1. bare Ir(111), ordered monolayer of the phosphonic acid C12H11O3P (R-PO(OH)2 → RPO3H* + ½ H2, R = biphenyl-4-yl), 4.49 molecules per nm², 2 per cell: optB88-vdW on rev-vdW-DF2 geometries (remark: this kind of calculation missed its lab check; such changes were mostly too negative; noisy by about 0.05 eV) change in work function after coating (Δφ) -2.73 eV
2. 4H-SiC(0001), with one OH on each top Si atom, ordered monolayer of the aminosilane C15H35NSi (O-H* + R-SiMe2(NMe2) → O-SiMe2R* + HNMe2, R = undecyl), 3.05 molecules per nm², 1 per cell: r2SCAN+rVV10 on rev-vdW-DF2 geometries (remark: this kind of calculation missed its lab check; on the hexagonally stacked one of this polytype's two terraces; such changes were mostly too negative; the uncoated slab has two close forms, which differ in work function; the reference surface relaxed to a lower form) vacuum level shift ΔE_vac on coating, excluding band bending -0.54 eV